Formula & Symmetry & Case & Method & Remark & Electron band mass [m_e] \\
\hline
C₂₆H₂₆S₂ & P1̄ & at 1 GPa & optB88-vdW & doubtful & 3.06 \\
Zn₅SeTe₄ & Cm & +2% uniaxial strain along [001] & mBJ & - & 0.17 \\
BaSrAg₂Te₂F₂ & P4mm & - & DFT (PBEsol) & - & 0.22 \\
MgPbP₂ & I4̄2d & +2.4% uniaxial strain along [001], other dimensions held & GAM & - & 0.08 \\
NOBrF₄ & I4cm & at 1 GPa & PBEsol+D3(BJ) & - & 1.91 \\
PbBi₂O₆ & P3̄1m & at 7.5 GPa & GLLB-SC & - & 0.40 \\
In₄Al₂P₅As & P3m1 & +0.8% biaxial strain in the (0001) plane & DFT (r2SCAN) & - & 0.11 \\
La4Ti3O12 & R-3 & - & DFT (PBEsol) & - & 1.60 \\
YGaO₃ & Pm3̄m & - & WC & - & 0.49 \\
KNaBeGeBr₆ & R3 & on the lattice of KNaBeGeCl6 & DFT (PBEsol) & - & 0.68 \\
CsMg₃ZnPAs₂ & Pmm2 & - & TASK & - & 0.33 \\
Sn₄GeSSe₉ & Cm & - & r²SCAN+D3(BJ) & doubtful & 0.43 \\
Zn₃SSeTe & Imm2 & - & DFT (r2SCAN) & - & 0.14 \\
Pb₂ZrSnO₆ & Pm & - & DFT (PBEsol) & - & 0.45 \\
C₂Cl₂FNS & P2₁2₁2₁ & +3.6% biaxial strain in the (001) plane & r²SCAN+rVV10 & - & 2.66 \\
Na2Ta2Se3S & P3m1 & +1% biaxial strain in the (0001) plane & DFT (PBEsol) & - & 0.49 \\
Sr₂AgSb & Fm3̄m & - & hybrid DFT (HSE06) & doubtful: the gap is so narrow that the bands may be inverted & 0.15 \\
ZnY₂GeN₄ & I4̄2m & - & DFT (r2SCAN) & - & 0.24 \\
In2Al3As3Sb2 & Imm2 & - & MS0 & - & 0.09 \\
C₄H₈N₁₀O₈ & P1̄ & at 2 GPa & rVV10 & doubtful & 4.22 \\
2,5-dithiobiurea (C₂H₆N₄S₂) & P2₁/c & - & rVV10 & - & 3.08 \\
CaIrO3-type magnesium metagermanate & - & +1% biaxial strain in the (001) plane, other dimensions held & optB88-vdW & - & 0.28 \\
C₁₄H₁₆Cl₂N₂O₆ & P1̄ & at 8 GPa & r²SCAN+D3(BJ) & doubtful & 3.93 \\
NaBa₄Ta₃O₁₂ & Im3̄m & +4.5% shear strain between [110] and [001] & HSEsol+SOC & doubtful: the result may have an error that comes from the set-up or the analysis & 0.74 \\